DFT results

crystal & case & functional & result \\
\hline
the second transition state in the aqueous cleavage of the Ge-Si bond of GeH2(SiH3)-SiH3 (a cluster model of SiGe) by NH2O⁻ & 3 further explicit waters, etchant at 1 mol/L, direct path with no adduct; at this point: Ge-O forms and H transfer & ωB97M-V/SMD//B3LYP-D4 & IAO charge on the central Ge atom 0.62 e; q_IAO(leaving Si) 0.02 e; WBI(Ge–O, forming) 0.22 \\
the second transition state in the aqueous cleavage of the Ge-Si bond of Ge(SiH3)F2-SiH3 (a cluster model of SiGe) by OH⁻ & 3 further explicit waters, etchant at 1 mol/L, associative path; at this point: Ge-Si breaks and H transfer & ωB97M-V/SMD//B3LYP-D4 & IAO charge on the central Ge atom 1.41 e; q_IAO(leaving Si) -0.06 e \\